Calculated properties

[La(H3SiO4)(H2O)7]²⁺ + H3SiO4⁻ = [La(H3SiO4)2(H2O)6]⁺ + H2O (aqueous), ligand, in any protonation state: silicate
functional: r²SCAN-D4/SMD//B3LYP-D4 with 12 explicit outer waters
remark: the same calculation in ωB97M-V/SMD missed its lab check; the method's mean absolute error on like measurements is 2.9 log units
log10 of the binding constant at 25 °C: 0.7

reaction [Co(H2O)6]³⁺ + C5H7O2⁻ ⇌ [Co(C5H7O2)(H2O)4]²⁺ + 2 H2O in aqueous solution, ligand, in any protonation state: acetylacetonate
functional: PBE0-D3(BJ)/SMD//B3LYP-D4 with no outer waters
remark: the same calculation in ωB97M-V/SMD missed its lab check; the method's mean absolute error on like measurements is 10.0 log units
log10 of the binding constant at 25 °C: 32.2

[Cr(H2PO4)(H2O)5]²⁺ + H2PO4⁻ = [Cr(H2PO4)2(H2O)4]⁺ + H2O (aqueous), ligand, in any protonation state: phosphate
functional: r²SCAN-D4/SMD//B3LYP-D4 with no outer waters
remark: the same calculation in ωB97M-V/SMD missed its lab check; the method's mean absolute error on like measurements is 10.1 log units
log10 of the binding constant at 25 °C: 12.9

reaction [In(C3H4N2)2(H2O)4]³⁺ + C3H4N2 ⇌ [In(C3H4N2)3(H2O)3]³⁺ + H2O in aqueous solution, ligand, in any protonation state: imidazole
functional: PBE0-D3(BJ)/SMD//B3LYP-D4 with no outer waters
remark: the same calculation in ωB97M-V/SMD missed its lab check; the method's mean absolute error on like measurements is 10.0 log units
log10 of the binding constant at 25 °C: 5.8

the aqueous equilibrium [Co(H2O)6]³⁺ + Br⁻ ⇌ [CoBr(H2O)5]²⁺ + H2O
functional: r²SCAN-D4/SMD//B3LYP-D4 with 12 explicit outer waters
remark: the same calculation in ωB97M-V/SMD missed its lab check; the method's mean absolute error on like measurements is 2.9 log units; a species may have a lower form
log10 of the binding constant at 25 °C: -0.1

[Ce(C3H3O4)(OH)(H2O)6]²⁺ + C3H2O4²⁻ = [Ce(C3H2O4)2(H2O)4] + 3 H2O (aqueous), ligand, in any protonation state: malonate
functional: ωB97M-V/C-PCM//B3LYP-D4 with no outer waters
remark: the same calculation in ωB97M-V/SMD missed its lab check
log10 of the binding constant at 25 °C: 28.6

aqueous [Ag(SO4)(H2O)3]⁻ + SO4²⁻ ⇌ [Ag(SO4)2]³⁻ + 3 H2O, ligand, in any protonation state: sulfate
functional: PBE0-D3(BJ)/SMD//B3LYP-D4 with no outer waters
remark: the same calculation in ωB97M-V/SMD missed its lab check; the method's mean absolute error on like measurements is 10.0 log units; a structure keeps a stray imaginary mode
log10 of the binding constant at 25 °C: 3.0

aqueous-phase complex formation equilibrium [Ti(H2O)6]³⁺ + H2PO4⁻ ⇄ [Ti(H2PO4)(H2O)5]²⁺ + H2O, ligand, in any protonation state: phosphate
functional: PBE0-D3(BJ)/SMD//B3LYP-D4 with 12 explicit outer waters
remark: the same calculation in ωB97M-V/SMD missed its lab check; the method's mean absolute error on like measurements is 3.3 log units
log10 of the binding constant at 25 °C: 0.5

the aqueous equilibrium [Ge(H2O)4]²⁺ + C2H3O2⁻ ⇌ [Ge(C2H4O2)(OH)(H2O)]⁺ + 2 H2O, ligand, in any protonation state: acetate
functional: r²SCAN-D4/SMD//B3LYP-D4 with no outer waters
remark: the same calculation in ωB97M-V/SMD missed its lab check; the method's mean absolute error on like measurements is 10.1 log units
log10 of the binding constant at 25 °C: 18.2

displacement of 2 H2O from aqueous [Ga(H2O)6]³⁺ by one C7H4O3²⁻ ion to form [Ga(C7H4O3)(H2O)4]⁺, ligand, in any protonation state: salicylate
functional: LC-ωPBE-D3(BJ)/SMD//B3LYP-D4 with no outer waters
remark: the same calculation in ωB97M-V/SMD missed its lab check; the method's mean absolute error on like measurements is 10.4 log units
log10 of the binding constant at 25 °C: 34.9

aqueous equilibrium [Ce(H2O)9]⁴⁺ + C10H12N2O8⁴⁻ ⇌ [Ce(C10H12N2O8)(H2O)2] + 7 H2O, ligand, in any protonation state: ethylenediaminetetraacetate
functional: r²SCAN-D4/SMD//B3LYP-D4 with no outer waters
remark: the same calculation in ωB97M-V/SMD missed its lab check; the method's mean absolute error on like measurements is 10.1 log units
log10 of the binding constant at 25 °C: 73.8

aqueous-phase ligand substitution step [Zn(NH2OH)2(H2O)4]²⁺ + NH2OH ⇄ [Zn(NH2OH)3(H2O)3]²⁺ + H2O, ligand, in any protonation state: hydroxylamine
functional: ωB97M-V/SMD//B3LYP-D4 with no outer waters
remark: this method missed its lab check; the method's mean absolute error on like measurements is 9.3 log units; a structure keeps a stray imaginary mode
log10 of the binding constant at 25 °C: 1.6
standard Gibbs energy of reaction at 25 °C: -9.0 kJ/mol

the aqueous equilibrium [La(H2O)9]³⁺ + C10H12N2O8⁴⁻ ⇌ [La(C10H12N2O8)(H2O)3]⁻ + 6 H2O, ligand, in any protonation state: ethylenediaminetetraacetate
functional: LC-ωPBE-D3(BJ)/SMD//B3LYP-D4 with no outer waters
remark: the same calculation in ωB97M-V/SMD missed its lab check; the method's mean absolute error on like measurements is 10.4 log units
log10 of the binding constant at 25 °C: 39.5

aqueous-phase ligand substitution step [Pt(C3H4N2)(H2O)3]²⁺ + C3H4N2 ⇄ [Pt(C3H4N2)2(H2O)2]²⁺ + H2O, ligand, in any protonation state: pyrazole
functional: LC-ωPBE-D3(BJ)/SMD//B3LYP-D4 with no outer waters
remark: the same calculation in ωB97M-V/SMD missed its lab check; the method's mean absolute error on like measurements is 10.4 log units
log10 of the binding constant at 25 °C: 14.2

the aqueous equilibrium [Mn(H2O)6]³⁺ + C5H7O2⁻ ⇌ [Mn(C5H7O2)(H2O)4]²⁺ + 2 H2O, ligand, in any protonation state: acetylacetonate
functional: r²SCAN-D4/SMD//B3LYP-D4 with no outer waters
remark: the same calculation in ωB97M-V/SMD missed its lab check; the method's mean absolute error on like measurements is 10.1 log units
log10 of the binding constant at 25 °C: 35.1

[Sc(H2O)7]³⁺(aq) + C6H5O7³⁻(aq) ⇌ [Sc(C6H5O7)(H2O)4](aq) + 3 H2O, ligand, in any protonation state: citrate
functional: LC-ωPBE-D3(BJ)/SMD//B3LYP-D4 with no outer waters
remark: the same calculation in ωB97M-V/SMD missed its lab check; the method's mean absolute error on like measurements is 10.4 log units
log10 of the binding constant at 25 °C: 33.2

ligand exchange in water (C2H8N2 + [Rh(H2O)6]³⁺ ⇌ [Rh(C2H8N2)(H2O)4]³⁺ + 2 H2O), ligand, in any protonation state: ethylenediamine
functional: ωB97M-V/C-PCM//B3LYP-D4 with no outer waters
remark: the same calculation in ωB97M-V/SMD missed its lab check
log10 of the binding constant at 25 °C: 38.5

aqueous-phase equilibrium with reactants [Cu(H2O)4]⁺ + C10H8N2 and products [Cu(C10H8N2)(H2O)2]⁺ + 2 H2O, ligand, in any protonation state: 2,2′-bipyridine
functional: ωB97M-V/SMD//B3LYP-D4 with 12 explicit outer waters
remark: this method missed its lab check; the method's mean absolute error on like measurements is 2.5 log units
log10 of the binding constant at 25 °C: 7.9
standard Gibbs energy of reaction at 25 °C: -44.9 kJ/mol

displacement of 2 H2O from aqueous [Ti(H2O)6]³⁺ by one C2O4²⁻ ion to form [Ti(C2O4)(H2O)4]⁺, ligand, in any protonation state: oxalate
functional: LC-ωPBE-D3(BJ)/SMD//B3LYP-D4 with no outer waters
remark: the same calculation in ωB97M-V/SMD missed its lab check; the method's mean absolute error on like measurements is 10.4 log units
log10 of the binding constant at 25 °C: 23.9

[Co(H2O)6]²⁺ + C7H5O2⁻ = [Co(C7H5O2)(H2O)5]⁺ + H2O (aqueous), ligand, in any protonation state: benzoate
functional: ωB97M-V/C-PCM//B3LYP-D4 with no outer waters
remark: the same calculation in ωB97M-V/SMD missed its lab check
log10 of the binding constant at 25 °C: 11.3

aqueous complexation of [Pt(C2H7NO)(H2O)2]²⁺ by C2H7NO yielding [Pt(C2H7NO)2]²⁺ + 2 H2O, ligand, in any protonation state: ethanolamine
functional: ωB97M-V/C-PCM//B3LYP-D4 with no outer waters
remark: the same calculation in ωB97M-V/SMD missed its lab check
log10 of the binding constant at 25 °C: 19.5

reaction [CeF2(H2O)7]²⁺ + F⁻ ⇌ [CeF3(H2O)5]⁺ + 2 H2O in aqueous solution
functional: LC-ωPBE-D3(BJ)/SMD//B3LYP-D4 with no outer waters
remark: the same calculation in ωB97M-V/SMD missed its lab check; the method's mean absolute error on like measurements is 10.4 log units
log10 of the binding constant at 25 °C: 26.1

ligand exchange in water (C2H8N2 + [Cr(C2H8N2)(H2O)4]³⁺ ⇌ [Cr(C2H8N2)2(H2O)2]³⁺ + 2 H2O), ligand, in any protonation state: ethylenediamine
functional: LC-ωPBE-D3(BJ)/SMD//B3LYP-D4 with no outer waters
remark: the same calculation in ωB97M-V/SMD missed its lab check; the method's mean absolute error on like measurements is 10.4 log units
log10 of the binding constant at 25 °C: 18.9

[Ba(H2O)9]²⁺ + C2H4NO2⁻ = [Ba(C2H4NO2)(H2O)8]⁺ + H2O (aqueous), ligand, in any protonation state: glycinate
functional: r²SCAN-D4/SMD//B3LYP-D4 with 12 explicit outer waters
remark: the same calculation in ωB97M-V/SMD missed its lab check; the method's mean absolute error on like measurements is 2.9 log units
log10 of the binding constant at 25 °C: 2.4